Calculated properties

1. reaction Ir(EtCp)(chd)* → Ir(cyclo[C(CHCH3)CHCHCHCH])(chd)* + H* on Ir(211) precovered with 7.7 NH per nm², 1.82 nm² cell, chd: 1,3-cyclohexadiene: harmonic transition-state theory on r²SCAN+rVV10//rev-vdW-DF2 (remark: the same calculation in rev-vdW-DF2 missed its lab check on clean surfaces' barriers; may be too fast, as any rise to the separated fragments isn't counted) log10(sr) at 300 °C, with sr the reactive sticking coefficient without blocking by the layer 0.0
2. the reaction Si3H8* → SiH3SiHSiH3* + H* on Si-terminated C54-TiSi2(111) precovered with 3.9 (Cp) per nm², 1.82 nm² cell: harmonic transition-state theory on optB88-vdW//rev-vdW-DF2 (remark: the same calculation in rev-vdW-DF2 missed its lab check on clean surfaces' barriers; the layer has a lower arrangement that the search missed; the surface itself rearranges; the layer rearranges into a higher form than its reference, and a lower one may exist; the barrier may be too low, as DFT didn't follow the whole path) log10(sr) at 300 °C, with sr the reactive sticking coefficient without blocking by the layer -18.2